{"compound": "o-hafnium oxide", "space_group": "Pca2_1, orthorhombic", "system": "Si–Al complex (Si_{Hf}–Al_{Hf}), charge 0, spin 1/2, about C1 symmetry, nucleus: Hf with 7 O at 2.05 to 2.41 Å, 2.41 Å from the atom with the most spin", "method": "DD-PBE0 on HSE06 geometries", "remark": "a lower, rearranged state exists; the electron may be partly the host's own; the isotropic part lacks core polarization", "A_iso(¹⁷⁷Hf) [MHz]": -9.13, "dipolar ¹⁷⁷Hf hyperfine coupling constant T (A∥ = a_iso + 2T) [MHz]": -0.47}